AuCu3-type Pd3Sc, (111) surface plane | r2SCAN | electron work function 4.39 eV
manganese nickel arsenide MnNi6As (P4/mmm) | r2SCAN | magnetic moment per atom 0.85 μB per atom
double perovskite CaMoO6Sr2 | derived from HSE06, and from the study of self-trapping (r2SCAN, with the carrier's self-interaction removed), with any spin-orbit correction | calculated band gap (including any spin-orbit correction) minus the self-trapped electron level depth 2.55 eV
calcium mercury cadmium sulfide CaHg3Cd8S12 (P1) | HSEsol | calculated electronic band gap 1.73 eV
ordered In0.5Ga1.5O3 (Cm), neutral O vacancy (VO), O-rich | r2SCAN | formation energy 4.20 eV
SrO2 (strontium peroxide) (I4/mmm), N substitutional on O (NO) | the study of a defect (r2SCAN, against HSE06's band edges) | defect formation energy E_f (EF at midgap, most favorable chemical potentials) 2.77 eV
Sc2ZnGa5 (Pbam) | r2SCAN | calculated electronic band gap 0.00 eV
titanium niobium nitride TiNbN2 (Pmmn) | r2SCAN | magnetic moment per atom 0.00 μB per atom